Computed values

We ran r²SCAN+rVV10 on an O-on-N substitution (site 2 of 2) in arsenopyrite-type IrN2 (1 in 24) (remark: doubtful: it includes the strain energy of another functional's geometry) and found that its substitution energy E_sub is -0.47 eV.
When a Ga-on-Al substitution in AlNaI4 [I-4] (1 in 8) is calculated with DFT (r2SCAN), the substitution energy E_sub is 0.84 eV.
When a Bi-on-Sb substitution in NiAs-type CoSb (1 in 16) is calculated with DFT (PBEsol), the substitution energy E_sub is 0.82 eV.
When an Al-on-Si substitution (10-fold site) in MoSi2 [Pnma] (1 in 16) is calculated with hybrid DFT (HSE06), the substitution energy E_sub is 0.62 eV.